DFT results

CH2Br⁺ + CH3 + 2e⁻ channel in electron ionization of gas-phase C2H5Br, parent molecule: bromoethane | B2GP-PLYP-D3(BJ)//ωB97X-D3(BJ) (remark: this method's mean absolute error is over its lab check's limit) | thermochemical threshold energy at 0 K 12.31 eV
the gas-phase dissociative ionization e⁻ + Rh(OH)2 → Rh(OH) + OH⁺ + 2 e⁻ | CCSD(T)//ωB97X-D3(BJ) (remark: not checked against measurements) | thermochemical threshold energy at 0 K 16.32 eV